Calculated properties

crystal; space group; case; functional; remark; result
glassy Ga2O3; -; "O atom (of a hydroxyl; neighbours Ga at 1.88 Å (which has 4 O), Ga at 1.96 Å (6 O); H at 0.978 Å; 0.98 Å from the defect) at interstitial H (charge +1; as a hydroxyl; nearest metals Ga at 2.4 Å, Ga at 2.5 Å, Ga at 2.5 Å, Ga at 2.6 Å and Ga at 3.0 Å)"; LAK on r²SCAN geometries; "such values missed their lab check; a learned potential made the glass; the sign means little, as η is near 1"; "¹⁷O NMR quadrupolar coupling parameter C_Q 6.27 MHz; η (EFG) 0.91"
one V atom on substrate-free monolayer 1H-WSe2 with a W-centred vacancy including three of its first-shell Se atoms (cut from the top face); -; where it lands from below; r²SCAN+rVV10; this method missed its lab check; height relative to the layer mid-plane (negative below) -0.15 Å
reaction Ir(CH2CHCH2)3(g) → Ir(s) + 2 CH2CCH2(g) + 3/2 C2H2(g) + 2 H2(g); -; -; r²SCAN+rVV10//rev-vdW-DF2; this method missed its lab check, putting depositions too far uphill; "reaction energy (electronic) 5.94 eV; ΔG at 200 °C with each gas at 1 bar 1.93 eV; ΔG at 300 °C with each gas at 1 bar 1.24 eV; ΔG at 400 °C with each gas at 1 bar 0.54 eV"
thermal ALD of HfSi on Si-terminated HfSi(210) (axes b < c < a) from HfCpCl3, then SiCl4, then H2; -; doses: 10 Pa for 2 s then 100 Pa for 10 s then 100 Pa for 10 s, with 5 s purges; a mean-field microkinetic model on r²SCAN+rVV10//rev-vdW-DF2 (worse than guessing on published processes); "this model missed its lab check; the model has no sink for the precursor's carbon, so any that stays limits growth; some by-products' volatility is assumed; no growth of HfSi, with solid SiC favoured; that may be false, as this functional puts deposition too far uphill; not yet steady"; "net growth per cycle (GPC) of Hf at 300 °C 0.00 atoms/nm²; net growth per cycle (GPC) of Si at 300 °C 0.024 atoms/nm²"
mixed adlayer of H2S, SH and H on sphalerite-structure ZnS(110), formed by adsorbing one molecule per top-layer Zn and dissociating a third of the molecules; -; band of the Mo-S stretch of S bonded to Mo and Zn (one mode per cell) at the reacting site after the step S-H* + MoO2Cl2 → S-MoO2Cl* + HCl, 1.2 nm² cell; rev-vdW-DF2; the product may have lower forms; mean length of the bonds involved in the stretch 2.260 Å
gas-phase protolysis Nb((CH3)3CN)(N(CH3)2)3 + (CH3)3CNH2 → Nb((CH3)3CNH)((CH3)3CN)(N(CH3)2)2 + HN(CH3)2; -; -; ωB97X-D3(BJ); -; "singlet TS entropy relative to isolated reactants (T = 298 K, p = 1 bar) -203.4 J/(mol K); ZPE contribution to ΔH‡ relative to the separated reactants on the singlet surface -5.5 kJ/mol"
amorphous InGaZnO4 surface with 6.9 OH groups per nm²; -; band of the bend of OH bonded to Ga and In (one mode per cell) at the reacting site after the step O-H* + O-SiH2(NHtBu)* → (O)2SiH2* + tBuNH2 (earlier: SiH2(NHtBu)2 binds at O-H and loses NHtBu as tBuNH2), 1.2 nm² cell; r²SCAN+rVV10; "not checked against measurements; one small patch, and a learned potential made the glass; the product may have lower forms"; IR intensity per cell from the dynamic dipole normal to the surface 42 km/mol
unsupported 8-cation-layer Hf0.5Zr0.5O2 (011) slab cleaved from the monoclinic P21/c phase; -; Hf and Zr in alternate planes, with 1 × (O added as a peroxide) on each face per 38 Å² cell; r²SCAN+rVV10; not checked against measurements; "average bond length in cation layer 1 from the surface with the higher vacuum level 2.078 Å; average bond length in cation layer 2 from the surface with the higher vacuum level 2.125 Å; average bond length in cation layer 3 from the surface with the higher vacuum level 2.136 Å; average bond length in cation layer 4 from the surface with the higher vacuum level 2.136 Å; average bond length in cation layer 5 from the surface with the higher vacuum level 2.136 Å; average bond length in cation layer 6 from the surface with the higher vacuum level 2.136 Å"
the reaction CH3* → CH2* + H* on Ru(10-15) precovered with 7.4 CH3 per nm²; -; 1.35 nm² cell; rev-vdW-DF2; not checked against measurements; surface reaction energy ΔE, each adsorbate in its own cell -0.23 eV
an N vacancy with added O near the interface of Si3N4 on the polar faces of Al0.25Ga0.75N; -; 1.4 Å into the amorphous Si3N4 from interface 2, the N face, (000-1), of Al0.25Ga0.75N against Si3N4; HSE06 hybrid DFT; "one site in one model; one charge is only metastable; this method missed its lab check"; +1/0 CTL relative to the Al0.25Ga0.75N VBM 3.91 eV
α-cristobalite SiO2(101) at a hydroxyl coverage of 4.9 nm⁻² (one OH per silanol Si); -; reaction O-H* + SiMe(NMe2)3 → O-SiMe(NMe2)2* + HNMe2 (first ligand exchange), 1.63 nm² cell; HSE06-D3(BJ)//r²SCAN+rVV10 with a ωB97M-V cluster correction; r2SCAN+rVV10 missed its lab check on barriers; "ΔE‡ relative to the adsorbed reactants 0.63 eV; E(TS) − E(separated reactants) -0.44 eV; reverse energy barrier from the product state before desorption 1.06 eV; effective activation barrier E_eff (maximum height of any state above any preceding state, desorption included) 0.63 eV"
NO adsorbate on a hydroxylated monoclinic HfO2(001) surface with a bridging OH coverage of 7.6 per nm²; -; coverage 0.95 per nm², intact; r²SCAN+rVV10 in VASP; not checked against measurements; E_ads (negative for stable adsorption) -0.52 eV
the aqueous cleavage of the Si-Si bond of Si(SiH3)(OH)2-SiH3 (a cluster model of silicon) by F⁻; -; 6 further explicit waters, etchant at 1 mol/L, associative path; r²SCAN-D4/SMD//B3LYP-D4; this method missed its lab check; "relative Gibbs energy of the pre-reactive complex (25 °C, separated reactants as zero) -4.8 kJ/mol; Gibbs free energy change at 25 °C from the separated reactants to transition state 1 (Si-F bond-forming step) 30.9 kJ/mol; relative free energy ΔG of the adduct IM1 at 25 °C (separated reactants taken as zero) 14.9 kJ/mol; Gibbs free energy of TS2 (Si–Si bond cleavage) relative to the separated reactants at 25 °C 36.9 kJ/mol; relative free energy of the bond-cleaved second intermediate bearing a new group on its center (25 °C, sum of isolated reactants set to zero) 13.7 kJ/mol; TS3 free energy referenced to the free reactants (H transfer, 25 °C) 8.6 kJ/mol"
(Sc + W)-doped rutile TiO2 (16-f.u. cell, Ti sites substituted with 2 Sc and 1 W); -; lowest arrangement found, stress-free, space group Cm, the ideal rutile cell's axes a ≤ b, single domain at 0 K and fixed strain; DFT-LDA; "the same calculation in r2SCAN+rVV10 missed its lab check; the rutile cell can't hold a distortion that may lower it; functionals disagree on how polar it is; the cell is polar, so this may be a frozen ferroelectric's response; undoped rutile TiO2 comes out much too soft"; "smallest principal component of the static permittivity tensor 166; intermediate principal static dielectric constant 230; maximum principal static relative permittivity 840"
reactant complex of the gas-phase ligand exchange Mo(N(CH3)2)4 + Al(CH3)3 → Mo(N(CH3)2)3(CH3) + Al(N(CH3)2)(CH3)2; -; singlet; ωB97X-V; spin-contaminated; "Mo–N separation for the bond that undergoes scission in the reaction 2.11 Å; bond order (Mayer) of the Mo–N bond broken on going from reactants to products 0.61; Al–C separation for the bond that undergoes scission in the reaction 2.02 Å; bond order (Mayer) of the Al–C bond broken on going from reactants to products 0.88; distance between the Mo and C atoms that become bonded in the reaction 2.85 Å; MBO(Mo–C) for the bond formed during the reaction 0.25"
diffusion of the pair of substitutional S and a vacancy on Si sites along the coincidence interface of tetragonal MoSi2(110) with TiN(001); -; matched at 6:12 surface cells, rotated by 1.7°, TiN strained by 2.7% and -3.8%; r2SCAN meta-GGA; "this method missed its lab check; an idealized interface"; defect segregation energy, E_seg, from the MoSi2 bulk to the boundary (negative for attraction) -2.27 eV
O vacancy with added H and NH2 near the interface of SiO2 on Si(001) (model 2); -; 0.8 Å into the Si from interface 1; TASK; "one site in one model; a metastable level in HSE06; a lower structure may be missing; the same calculation in HSE06 missed its lab check"; Et − Ev (+2/+1), Si 0.13 eV
Cp adsorbed on Al-terminated Ni2Al3(10-11); -; -; optB88-vdW//rev-vdW-DF2; the same calculation in rev-vdW-DF2 missed its lab check; formation energy relative to CH4(g) and H2(g) 4.22 eV
gas-phase reaction AlF2I + HI → AlFI2 + HF; -; -; ωB97M-V//ωB97X-D3(BJ); "this method missed its lab check on activation energies; the saddle lies below the separated products"; enthalpic barrier at 298 K from infinitely separated reactants along the singlet reaction path 1.1 kJ/mol
monoclinic zirconia; P2_1/c, No. 14; migration of the Hf interstitial, path: the lowest for long-range travel along one line, charge +2; DFT (PBEsol); "a rival form or path lies close; not checked against measurements"; "migration volume (positive if pressure raises the barrier) 5.5 Å³; dE_m/dε for in-plane biaxial strain, (001) plane (ε > 0 in tension) -47 meV/%; change in migration barrier per unit tensile strain, uniaxial stress along [100] 62 meV/%"
GeSe with an amorphous structure; -; reaction Ge-Ge + HF → Ge-F + H-Ge of one molecule with one Ge-Ge bond, at one 2.62 Å bond picked for a low transition state, with the attacked Ge bonded to 2 Se and 2 Ge, and the leaving Ge to 1 Se and 2 Ge at angles of 81° and 101° to the bond; rev-vdW-DF2 on r²SCAN+rVV10 geometries; "the same calculation in r2SCAN+rVV10 missed its lab check on reaction energies; a learned potential made the glass; other bonds change too"; reaction energy ΔE referenced to the isolated molecule and the bare glass, negative if favorable 0.79 eV
the aqueous cleavage of the Si-N bond of Si(NH2)2(OH)-NHSiH3 (a cluster model of silicon nitride) by HF2⁻; -; no further explicit waters, etchant at 1 mol/L, an alternative to the lowest path found, associative path; PBE0-D3(BJ)/SMD//B3LYP-D4; "this method missed its lab check; with so few waters the barrier may be far off; ωB97M-V's Si-N barriers are far below those from measured etch rates"; maximum Gibbs energy rise from the reactants or any minimum to a later transition state at 25 °C 87.9 kJ/mol
bare hexagonal La2O3(0001); -; "surface O atom (bonded to H and 3 La; donating an H bond to O; 0.4 Å above the adsorbate-free surface's top heavy atom) beside reacted HCOOH (split into CHO2 (on La) and H (on O)), coverage 0.83 per nm²"; PBEsol ΔSCF on r²SCAN+rVV10 geometries; "its lab check passed, but had no case like this; other products may be lower; a little less sure, as it converged slowly"; O 1s binding energy (referenced to the vacuum level of the adsorbate-free surface, calibrated to one measured line) 535.82 eV
tetragonal SrTiO3; I4/mcm; Tc on Ti's site, charge -1, spin 1, about C2h symmetry, nucleus: Tc with 6 O at 1.98 to 2.02 Å, part of the defect and with the most spin; r²SCAN on HSE06 geometries; "transition-metal guests' couplings missed their lab check; some of the distortion may be the host's own; the orbital term is left out, and may be large"; "A_iso(⁹⁹Tc) -378 MHz; technetium-99 anisotropic hyperfine coupling b (A∥ = a + 2b) 31.5 MHz"